Q: What does HISS give for Al5N2P3 [R3m] (-2.4% uniaxial strain along [11-20], other dimensions held)?
A: The theoretical lowest direct band-gap energy E_dir is 0.965 eV, the strain energy per atom is 6.105 meV atom⁻¹ and the uniaxial stress (tension positive) is -5.270 GPa.